Computed values

| Compound | Symmetry | Method | Remark | Result |
|---|---|---|---|---|
| CaAl2I8 | C2/m | r²SCAN+rVV10 | - | principal EFG component V_zz at the Ca site -0.70 ×10²¹ V/m²; calcium electric field gradient (EFG) asymmetry parameter 0.64; size of the Ca NMR quadrupolar coupling C_Q 0.688 MHz; highest zero-field quadrupole resonance frequency of the Ca nuclei 0.141 MHz; principal EFG component V_zz at the Al site -1.02 ×10²¹ V/m²; aluminum electric field gradient (EFG) asymmetry parameter 0.37 |
| Mn2Rh2O7 | Fd-3m | r²SCAN+U | - | interband imaginary permittivity ε″ at 0.5 eV 36; interband imaginary permittivity ε″ at 0.75 eV 24; interband imaginary permittivity ε″ at 1 eV 16; interband imaginary permittivity ε″ at 1.25 eV 10; interband imaginary permittivity ε″ at 1.5 eV 9.2; interband imaginary permittivity ε″ at 2 eV 4.8 |
| YCuOS | P21 | DFT (r2SCAN) | - | enthalpy of formation -2.1 eV per atom |
| Lu2CrH6 | Fm-3m | DFT (r2SCAN) | - | enthalpy of formation -0.5 eV per atom |
| NiCu4Zn3 | C2/m | DFT (r2SCAN) | - | interband imaginary permittivity ε″ at 3 eV 8.0; interband imaginary permittivity ε″ at 5 eV 7.3 |
| TlAuUTe3 | P2_1/m | r²SCAN+rVV10 | - | Au local moment -0.03 μ_B; U local moment 2.27 μ_B |
| Mn2Fe3Cr(PO4)6 | P1 | r²SCAN+U | - | N_v at 300 K 1.2e+20 cm^-3; ΔE to next VB (same spin) 0.16 eV; absolute energy difference between the majority- and minority-spin VBMs 0.56 eV |
| Hf3Pt5 | P4/mmm | DFT (r2SCAN) | - | wavelength at the reflectance minimum 660 nm; dip reflectance 34 % |
| HfZr2N3 | Immm | DFT (r2SCAN) | metallic, and in good metals electrons carry most of the heat | electronic thermal conductivity from the Wiedemann–Franz law at 300 K 44 W/(m K); Pugh ratio (K/G) 1.66; P-wave velocity V_P 7.20 km s⁻¹; transverse sound velocity 4.16 km s⁻¹; average speed of sound 4.62 km s⁻¹; Debye temperature θ_D 602 K; minimum lattice thermal conductivity κ_min 1.7 W/(m K) |
| CaCrRhP2 | I-4m2 | DFT (r2SCAN) | - | principal EFG component V_zz at the Ca site -1.39 ×10²¹ V/m²; calcium electric field gradient (EFG) asymmetry parameter 0.15; size of the Ca NMR quadrupolar coupling C_Q 1.37 MHz; highest zero-field quadrupole resonance frequency of the Ca nuclei 0.294 MHz; principal EFG component V_zz at the Cr site 0.76 ×10²¹ V/m²; chromium electric field gradient (EFG) asymmetry parameter 0.56 |
| BiIn2Se4 | Imma | r²SCAN+rVV10 | - | lightness in the CIE L*a*b* color space 64; color coordinate a* -1; CIE b* -6; C* value in CIELAB color space 6 |
| Mg2InN | P6_3/mmc | DFT (r2SCAN) | - | intraband plasma frequency 4.88 eV; Fermi velocity v_F (rms) 7.75 ×10⁵ m/s; bulk resistivity × electron mean free path 18.7 ×10⁻¹⁶ Ω m²; lowest free-carrier plasma energy 2.03 eV; maximum plasma frequency 5.80 eV; ρλ product along the best axis 14.1 ×10⁻¹⁶ Ω m² |
| In2GaI8 | C2/m | hybrid DFT (HSE06) | - | computed band gap E_g 0.6 eV |
| Ba2Pt3AgSb4 | P-4m2 | r²SCAN+rVV10 | - | enthalpy of formation -0.8 eV per atom |
| NaLi2Ba3H9 | P-3m1 | DFT (r2SCAN) | - | size of the Li NMR quadrupolar coupling C_Q 0.0056 MHz; highest zero-field quadrupole resonance frequency of the Li nuclei 0.0028 MHz |
| ZnFeGe2O6 | C2/c | r²SCAN+U | - | computed band gap E_g 0.9 eV |